{"formula": "CsAsTe", "sg": "I-4", "xc": "r2SCAN+rVV10", "net spin moment [μ_B/atom]": 0.00}
{"formula": "Ta3Ni4Sn4", "sg": "I-42m", "xc": "r2SCAN meta-GGA", "net spin moment [μ_B/atom]": 0.00}
{"formula": "Cd3TeO5", "sg": "Immm, orthorhombic", "xc": "r2SCAN+rVV10", "net spin moment [μ_B/atom]": 0.00}
{"formula": "FeCo2Ga4", "sg": "P4/mmm", "xc": "r2SCAN meta-GGA", "net spin moment [μ_B/atom]": 0.02}
{"formula": "Mn5SiO12", "sg": "Cmmm, orthorhombic", "xc": "r2SCAN+U", "net spin moment [μ_B/atom]": 0.00}
{"formula": "GeIrO4", "sg": "R-3m", "xc": "r2SCAN meta-GGA", "remark": "the magnetic order is undecided", "net spin moment [μ_B/atom]": 0.06}
{"formula": "CaCo2AlSi2", "sg": "Amm2, orthorhombic", "xc": "r2SCAN meta-GGA", "net spin moment [μ_B/atom]": 0.00}
{"formula": "BaVSe4", "sg": "P-1, triclinic", "xc": "r2SCAN meta-GGA", "remark": "the magnetic order is undecided", "net spin moment [μ_B/atom]": 0.05}
{"formula": "Cr2C", "sg": "P-3m1, trigonal", "xc": "r2SCAN meta-GGA", "net spin moment [μ_B/atom]": 0.00}
{"formula": "HfOsB2", "sg": "Pnma, orthorhombic", "xc": "r2SCAN meta-GGA", "net spin moment [μ_B/atom]": 0.00}
{"formula": "TaO", "sg": "R-3m, rhombohedral", "xc": "r2SCAN meta-GGA", "net spin moment [μ_B/atom]": 0.00}
{"formula": "Mg3In2Te6", "sg": "C2", "xc": "r2SCAN+rVV10", "net spin moment [μ_B/atom]": 0.00}